DFT results

We ran HSE06 on Al2CuNi [Cmme] and found that its calculated energy band gap is 0.00 eV.
When Mg4Ta2Pd3Ir3 [P4/mmm] is calculated with PET-OMat-S (machine-learned potential) (remark: without LO-TO splitting), the maximum zone-center phonon frequency (no LO-TO splitting) is 321 1/cm.
When PtReS3Se [P3m1] (cell parameters taken from TaPtS3Se) is calculated with r2SCAN+rVV10, the single-crystal elastic constant C44 is 10.30 GPa and the maximum local spin moment is 0.721 Bohr magnetons.
When C [Ia-3] is calculated with GFN1-xTB (tight binding), the energy relative to the C2/m phase is 525.9 meV atom⁻¹.
When HfZrTi6N8 [Fmmm] is calculated with HSE06, the density of states within about 0.4 eV of the Fermi energy is 0.299 states/eV per atom.
We ran HSE06+D3(BJ) on C3H9In [P42/n] (pressurized to 4.5 GPa) and found that its calculated smallest direct gap is 5.222 eV and its hole effective mass (harmonic mean over directions) is 1.210 mₑ.
When HfPd3 [Pm-3m] is calculated with LDA, the density of states within about 0.2 eV of the Fermi energy is 0.283 states/eV per atom and the average band velocity magnitude at E_F is 2.777 10⁵ m/s.
We ran HSE06+BSE on LiLuS2 [R-3m] (-4.5% biaxial strain in the (0001) plane, other dimensions held) (remark: doubtful) and found that its electron–hole binding energy of the lowest direct excitonic state is 0.410 eV, its lowest dipole-allowed exciton energy is 3.371 eV and its BSE refractive index at 589 nm is 2.759.
We ran MACE-MPA-0 (machine-learned potential) on TaSnSi4CGe5 [R3] and found that its mean atomic volume is 19.1 Å³/atom.
When Br6CsK4Rb [C2/m] is calculated with HSE06, the a is 25.17 Å, the b is 4.825 Å, the c is 8.366 Å, the ρ_calc is 2.960 g cm⁻³, the average nearest-neighbor distance is 3.373 Å and the lattice angle β of the conventional cell is 109.4 °.
When FeNb8 [I4/mmm] is calculated with MACE-MPA-0 (machine-learned potential), the mean atomic volume is 17.4 Å³/atom.
When In2Pt5Sc [I4/mmm] ((001) in-plane biaxial strain of +1.5%) is calculated with r²SCAN, the a is 4.200 Å, the c is 15.36 Å, the ρ_calc is 15.32 g cm⁻³, the average nearest-neighbor distance is 2.813 Å, the smallest first-neighbour distance of indium is 2.802 Å and the maximum first-shell bond length around indium is 2.973 Å.